Simulation summary

formula  space group  functional  result
RbInSiO4  P31c  r2SCAN  modulus of the indium nuclear quadrupole coupling e²Qq/h 85.7 MHz; highest nuclear quadrupole resonance frequency of indium 14.3 MHz; principal component of the electric field gradient at the silicon site 0.04 ×10²¹ V/m²; silicon electric field gradient (EFG) asymmetry parameter 0.00
Zr2Ni9Ge  P4/mmm  r2SCAN  modulus of the germanium nuclear quadrupole coupling e²Qq/h 1.13 MHz; highest nuclear quadrupole resonance frequency of germanium 0.188 MHz